* gaseous ZnF2⁺, doublet, cation of: zinc difluoride: ωB97X-D3(BJ) Hirshfeld partial charge on zinc 1.05 e, partial charge per F atom (Hirshfeld) -0.02 e, Hirshfeld spin population on the Zn atom 0.04, Hirshfeld spin population on each F atom 0.49